[r²SCAN+rVV10] Bi3LaSr3 [P2_13, cubic]: energy above the convex hull = 0.0 meV/atom, E_coh per atom = 3.73 eV per atom, mass density = 6.75 g/cc, spin-orbit-corrected formation energy per atom = -1.178 eV per atom